Al2K3As3 (#11) by r2SCAN+rVV10 -> modulus of rigidity (G) 9.6 GPa, modulus of elasticity 25.4 GPa, lateral contraction ratio ν 0.32, density 3.02 g/cm^3, bulk modulus of elasticity 22.8 GPa, universal elastic anisotropy index 6.4
AuCl (#138) by HSE06 -> theoretical direct gap Eg^dir 2.92 eV, theoretical band gap with SOC 2.84 eV, theoretical minimum vertical band gap in the presence of SOC 2.84 eV
SrZnO2 (I-42d) by r²SCAN -> hydrostatic pressure coefficient of the energy gap 33.4 meV/GPa, theoretical V(dE_g/dV) -2.60 eV, theoretical direct-gap volume deformation potential aV -2.60 eV, bulk modulus of elasticity 77.9 GPa
SnAlPt4Sc2 (#38) by r²SCAN -> electric field gradient Vzz at Al -1.06 ×10²¹ V/m², aluminum electric field gradient (EFG) asymmetry parameter 0.93, absolute value of eQV_zz/h at the aluminum nucleus 3.77 MHz, highest Al NQR frequency 1.01 MHz, electric field gradient Vzz at Sn 16.2 ×10²¹ V/m², tin electric field gradient (EFG) asymmetry parameter 0.19